compound  space group  system  method  remark  result
Co3Ni5B4  Amm2  -3% biaxial strain in the (001) plane  PBEsol  -  density of states within about 0.4 eV of the Fermi level 0.882 states/eV per atom; spin polarisation near the Fermi level -17.40 %; largest spin moment on one atom 0.665 μB
trigonal TaMo$_5$N$_6$  P3m1  -  PBEsol  -  density of states within about 0.4 eV of the Fermi level 0.716 states/eV per atom
V2WMoS8  P-6m2  -1.5% biaxial strain in the (0001) plane  rev-vdW-DF2  -  density of states within about 0.4 eV of the Fermi level 0.350 states/eV per atom; spin polarisation near the Fermi level -10.66 %; largest spin moment on one atom 0.531 μB; energy relative to the unstrained cell 6.631 meV/atom; mean in-plane stress, positive in tension -3.899 GPa
trigonal Ti$_8$Mo$_4$CN$_3$  P-3m1  at p = 8 GPa  revPBE  -  density of states within about 0.4 eV of the Fermi level 0.852 states/eV per atom
rhombohedral MoCu$_5$  R-3c  -  r2SCAN  -  density of states within about 0.4 eV of the Fermi level 0.735 states/eV per atom
orthorhombic Hf$_2$WVO$_8$  Cmmm  -  LDA  -  density of states within about 0.4 eV of the Fermi level 0.547 states/eV per atom; spin polarisation near the Fermi level 41.19 %; largest spin moment on one atom 1.861 μB
monoclinic TaW$_3$GeSi$_7$  Cm  uniaxial strain ε = +1.5% along [010]  PBE  doubtful: the average over energy may be far from the value at the Fermi level itself, and can even change the other way  density of states within about 0.4 eV of the Fermi level 0.219 states/eV per atom
trigonal VMoN$_2$  P-3m1  -  PBE  -  density of states within about 0.4 eV of the Fermi level 0.485 states/eV per atom
orthorhombic VMo$_3$S$_8$  Imm2  -  GFN1-xTB (tight binding)  doubtful: it relaxed to a cell whose proportions differ from the given one's by over 8%  density of states within about 0.4 eV of the Fermi level 0.466 states/eV per atom
hexagonal Ti$_3$B$_2$Si  P6$_3$/mmc  -  r2SCAN  -  density of states within about 0.4 eV of the Fermi level 0.527 states/eV per atom
Ca3Ru2  P4132  -  MS2  -  density of states within about 0.4 eV of the Fermi level 0.902 states/eV per atom
monoclinic Ga$_4$Al$_2$Sb$_2$PN$_3$  Pm  -  PBEsol  -  density of states within about 0.4 eV of the Fermi level 0.224 states/eV per atom